formula & space group & functional & remark & AlN–BN mixing energy (P63mc endmembers as reference) [meV atom⁻¹] \\
\hline
AlBN2 & No. 26 & DFT-PBE & - & 246.2 \\
AlB2N3 & No. 36 & DFT-PBE & doubtful: it includes the strain energy of another functional's geometry & 154.6 \\